Q: What does PBEsol on r²SCAN geometries give for vacancy-mediated migration of Hf in Al1 Ru1 (#221) (substituting for Al, as a complex with a vacant Al site) (remark: the same calculation in r2SCAN missed its lab check; a structure wasn't relaxed in its final electronic state; the vacancy wasn't relaxed in its final electronic state)?
A: The diffusion activation energy at constant vacancy concentration is 3.36 eV.

Q: What does optB86b-vdW on r²SCAN geometries give for V migration by the vacancy mechanism in Nb4N3 (I4/mmm) (on Nb's site, paired with a vacancy of Nb) (remark: the same calculation in r2SCAN missed its lab check)?
A: The diffusion activation energy at constant vacancy concentration is 3.12 eV.

Q: What does PBEsol on r²SCAN geometries give for Os migration by the vacancy mechanism in NbB2 (P6/mmm) (on Nb's site, paired with a vacancy of Nb) (remark: the same calculation in r2SCAN missed its lab check)?
A: The diffusion activation energy at constant vacancy concentration is 4.83 eV.

Q: What does optB86b-vdW on r²SCAN geometries give for W migration by the vacancy mechanism in Ru2Al3 (I4/mmm) (on Al's site, paired with a vacancy of Al) (remark: the same calculation in r2SCAN missed its lab check)?
A: The diffusion activation energy at constant vacancy concentration is 1.27 eV.